Simulation summary

r2SCAN+rVV10 + transition-state theory with a kT/h prefactor gives host In-O bond close to the interface of an amorphous Al₂O₃ film on amorphous InGaZnO₄ (2.0 Å into the amorphous InGaZnO4 from interface 1, total charge 0, reaction: In-O + NH3 → In-NH2 + H-O) (remark: one path at one site in one model; the bonds that change differ from those named; an end point may not be fully relaxed; more than one step, with one saddle converged; not checked against measurements) a common logarithm of the forward rate coefficient in s⁻¹, with zero-point correction, at 125 °C of 2.2 and a common logarithm of the forward rate coefficient in s⁻¹, with zero-point correction, at 400 °C of 6.8. HISS + transition-state theory with a kT/h prefactor gives a regular Al-O bond near the interface of Al2O3 on As-terminated In0.5Ga0.5As(001) (1.0 Å into the amorphous Al2O3 from interface 1, the upper As-terminated (001) face of In0.5Ga0.5As against Al2O3, total charge 0, reaction: Al-O + H2 → Al-H + H-O) (remark: one path at one site in one model; the bonds that change differ from those named; not checked against measurements) a common logarithm of the forward rate coefficient in s⁻¹, with zero-point correction, at 125 °C of -14.8 and a common logarithm of the forward rate coefficient in s⁻¹, with zero-point correction, at 400 °C of -3.2. r2SCAN+rVV10 + transition-state theory with a kT/h prefactor predicts that an O vacancy near the interface of HfO₂ on SiO₂ on Si(001) (2.1 Å into the amorphous SiO2 from interface 3, the second interface of SiO2 with HfO2, total charge 0, reaction: Si-Si + H2 → Si-H + H-Si) (remark: one path at one site in one model; not checked against measurements) has a common logarithm of the forward rate coefficient in s⁻¹, with zero-point correction, at 125 °C of -6.8, a common logarithm of the forward rate coefficient in s⁻¹, with zero-point correction, at 400 °C of 1.5, a decadic logarithm of the ZPVE-corrected rate constant of the reverse reaction in s⁻¹ at 125 °C of -28.1 and a decadic logarithm of the ZPVE-corrected rate constant of the reverse reaction in s⁻¹ at 400 °C of -11.1. r2SCAN + transition-state theory with a kT/h prefactor gives silicon dangling bond with two N neighbors and one O neighbor, near the interface between Si(001) and Si₂N₂O (3.5 Å into the amorphous Si2N2O from interface 1, total charge 0, reaction: Si-H + H′2 → Si-H′ + HH′) (remark: one path at one site in one model; not checked against measurements) a common logarithm of the forward rate coefficient in s⁻¹, with zero-point correction, at 125 °C of -11.0, a common logarithm of the forward rate coefficient in s⁻¹, with zero-point correction, at 400 °C of -1.0, a decadic logarithm of the ZPVE-corrected rate constant of the reverse reaction in s⁻¹ at 125 °C of -19.4 and a decadic logarithm of the ZPVE-corrected rate constant of the reverse reaction in s⁻¹ at 400 °C of -6.0. r2SCAN + transition-state theory with a kT/h prefactor predicts that a •Si≡SiO2 dangling-bond center close to the interface between SiO₂ and (110)-oriented Si₀.₇₅Ge₀.₂₅ biaxially strained to Si (1.4 Å into the amorphous SiO2 from interface 1, total charge 0, reaction: Si• + NH3 → Si-NH2 + H) (remark: one path at one site in one model; the released atom ends up bonded, not free; an end point may not be fully relaxed; more than one step, with one saddle converged; not checked against measurements) has a common logarithm of the forward rate coefficient in s⁻¹, with zero-point correction, at 125 °C of 10.8 and a common logarithm of the forward rate coefficient in s⁻¹, with zero-point correction, at 400 °C of 11.9. HSE06 + transition-state theory with a kT/h prefactor predicts that near-interface O vacancy in GeO₂/Ge(001) (0.6 Å into the amorphous GeO2 from interface 1, total charge +1, reaction: among the atoms of Ge-H-Ge, a step that breaks Ge-H and forms Ge-Ge and O-H) (remark: one path at one site in one model; a more direct path may be much lower; an end point may not be fully relaxed; may include a change elsewhere in the stack; more than one step, with one saddle converged; not checked against measurements) has a common logarithm of the forward rate coefficient in s⁻¹, with zero-point correction, at 125 °C of -3.4 and a common logarithm of the forward rate coefficient in s⁻¹, with zero-point correction, at 400 °C of 3.5. RPBE + transition-state theory with a kT/h prefactor predicts that a regular In–O bond near the a-SiO₂/a-InGaZnO₄ interface (model 2) (0.4 Å into the amorphous SiO2 from interface 1, total charge 0, reaction: among the atoms of In-O + H2, a step that breaks H-H and forms In-H and O-H) (remark: one path at one site in one model; a more direct path may be much lower; not checked against measurements) has a common logarithm of the forward rate coefficient in s⁻¹, with zero-point correction, at 125 °C of -7.6 and a common logarithm of the forward rate coefficient in s⁻¹, with zero-point correction, at 400 °C of 1.0. r2SCAN+rVV10 + transition-state theory with a kT/h prefactor gives a C dangling bond on a top-layer C_Si antisite back-bonded to three C atoms near the polar-face SiO₂/4H-SiC interface (model 4) (0.9 Å into the 4H-SiC from interface 1, the Si face, (0001), of 4H-SiC against SiO2, total charge 0, reaction: C• + H2 → C-H + H) (remark: one path at one site in one model; the same calculation in HSE06 missed its lab check) a common logarithm of the forward rate coefficient in s⁻¹, with zero-point correction, at 125 °C of 7.2 and a common logarithm of the forward rate coefficient in s⁻¹, with zero-point correction, at 400 °C of 9.8. HISS + transition-state theory with a kT/h prefactor predicts that a Si DB with three O nearest neighbours near the Si(001)/SiO₂ interface (model #2) (2.6 Å into the amorphous SiO2 from interface 1, total charge 0, reaction: Si-H + NH3 → Si-NH2 + H2) (remark: one path at one site in one model; an end point may not be fully relaxed; more than one step, with one saddle converged; not checked against measurements) has a common logarithm of the forward rate coefficient in s⁻¹, with zero-point correction, at 125 °C of -13.2, a common logarithm of the forward rate coefficient in s⁻¹, with zero-point correction, at 400 °C of -2.3, a decadic logarithm of the ZPVE-corrected rate constant of the reverse reaction in s⁻¹ at 125 °C of -19.0 and a decadic logarithm of the ZPVE-corrected rate constant of the reverse reaction in s⁻¹ at 400 °C of -5.8. HISS + transition-state theory with a kT/h prefactor gives O vacancy near the amorphous HfO₂/amorphous InGaZnO₄ interface (1.0 Å into the amorphous InGaZnO4 from interface 1, total charge +2, reaction: H in the O vacancy + H on a nearby anion → the vacancy + H2) (remark: one path at one site in one model; not checked against measurements) a common logarithm of the forward rate coefficient in s⁻¹, with zero-point correction, at 125 °C of -14.8, a common logarithm of the forward rate coefficient in s⁻¹, with zero-point correction, at 400 °C of -3.3, a decadic logarithm of the ZPVE-corrected rate constant of the reverse reaction in s⁻¹ at 125 °C of 4.2 and a decadic logarithm of the ZPVE-corrected rate constant of the reverse reaction in s⁻¹ at 400 °C of 8.0. RPBE + transition-state theory with a kT/h prefactor predicts that an O vacancy near the interface of amorphous Al2O3 on amorphous InGaZn4O7 (6.4 Å into the amorphous InGaZn4O7 from interface 1, total charge 0, reaction: the O vacancy + H2 → 2 H on its cations) (remark: one path at one site in one model; not checked against measurements) has a common logarithm of the forward rate coefficient in s⁻¹, with zero-point correction, at 125 °C of 2.8, a common logarithm of the forward rate coefficient in s⁻¹, with zero-point correction, at 400 °C of 7.1, a decadic logarithm of the ZPVE-corrected rate constant of the reverse reaction in s⁻¹ at 125 °C of 0.6 and a decadic logarithm of the ZPVE-corrected rate constant of the reverse reaction in s⁻¹ at 400 °C of 5.9. RPBE + transition-state theory with a kT/h prefactor gives a regular Si-O bond near the interface of Si4O5N2 on Si(001) (0.7 Å into the Si from interface 1, total charge 0, reaction: Si-O + H2 → Si-H + H-O) (remark: one path at one site in one model; not checked against measurements) a common logarithm of the forward rate coefficient in s⁻¹, with zero-point correction, at 125 °C of -0.6, a common logarithm of the forward rate coefficient in s⁻¹, with zero-point correction, at 400 °C of 5.2, a decadic logarithm of the ZPVE-corrected rate constant of the reverse reaction in s⁻¹ at 125 °C of 0.9 and a decadic logarithm of the ZPVE-corrected rate constant of the reverse reaction in s⁻¹ at 400 °C of 6.0. r2SCAN + transition-state theory with a kT/h prefactor gives a Ga dangling bond (backed by three N) near the interface of SiO2 on the polar faces of Al0.25Ga0.75N (0.6 Å into the Al0.25Ga0.75N from interface 1, the metal face, (0001), of Al0.25Ga0.75N against SiO2, total charge 0, reaction: among the atoms of Ga• + HF, a step that breaks O-H and forms O-H) (remark: one path at one site in one model; a more direct path may be much lower; more than one step, with one saddle converged; the reactants have a lower arrangement; not checked against measurements) a common logarithm of the forward rate coefficient in s⁻¹, with zero-point correction, at 125 °C of 2.6 and a common logarithm of the forward rate coefficient in s⁻¹, with zero-point correction, at 400 °C of 7.0. r2SCAN + transition-state theory with a kT/h prefactor gives an N dangling bond (backed by three Ga) near the interface of Si₃N₄ on the polar faces of Al₀.₂₅Ga₀.₇₅N (0.9 Å into the Al0.25Ga0.75N from interface 2, the N face, (000-1), of Al0.25Ga0.75N against Si3N4, total charge 0, reaction: N-H + H′2 → N-H′ + HH′) (remark: one path at one site in one model; an end point may not be fully relaxed; more than one step, with one saddle converged; not checked against measurements) a common logarithm of the forward rate coefficient in s⁻¹, with zero-point correction, at 125 °C of 2.5 and a common logarithm of the forward rate coefficient in s⁻¹, with zero-point correction, at 400 °C of 7.0. r2SCAN+rVV10 + transition-state theory with a kT/h prefactor gives a regular Ga-O bond near the interface of amorphous Al2O3 on β-Ga2O3(-201) (1.8 Å into the β-Ga2O3 from interface 1, total charge 0, reaction: Ga-O + H2 → Ga-H + H-O) (remark: one path at one site in one model; an end point may not be fully relaxed; the reactants have a lower arrangement; not checked against measurements) a common logarithm of the forward rate coefficient in s⁻¹, with zero-point correction, at 125 °C of -1.0 and a common logarithm of the forward rate coefficient in s⁻¹, with zero-point correction, at 400 °C of 4.9. HISS + transition-state theory with a kT/h prefactor gives a Si dangling bond (backed by one Ge, one O and one Si) near the interface of HfO₂/SiO₂ on Si₀.₇₅Ge₀.₂₅(001) strained to Si (0.6 Å into the Si0.75Ge0.25 from interface 1, the upper (001) face of Si0.75Ge0.25 against SiO2, total charge 0, reaction: Si-H + H2O → Si-OH + H2) (remark: one path at one site in one model; the molecule starts bonded to another atom; not checked against measurements) a common logarithm of the forward rate coefficient in s⁻¹, with zero-point correction, at 125 °C of -32.4 and a common logarithm of the forward rate coefficient in s⁻¹, with zero-point correction, at 400 °C of -13.7.